Al4InGaN2 (space group P-6m2) by PET-OMat-S (machine-learned potential) (remark: without LO-TO splitting) => maximum zone-center phonon frequency (no LO-TO splitting) 468 cm^-1
C40 CrSi2 (space group P6222), -1.5% biaxial strain in the (0001) plane by HSE => theoretical minimum direct band gap 1.719 eV, energy relative to the unstrained structure 8.465 meV/atom, mean in-plane normal stress in the tension-positive convention -7.929 GPa [measured: unstrained CrSi2 (P6222): smallest direct gap 0.67 eV (optical absorption)]